Computed values

We ran RPBE at r²SCAN's lattice on Be on Al's site next to O on N's site in wurtzite AlN (P63mc) (charge 0, Cs symmetry) and found that its average distance between the defect Be atom and 3 neighboring N atoms is 1.720 angstrom and its average distance between the defect O atom and 3 neighboring Al atoms is 1.866 angstrom.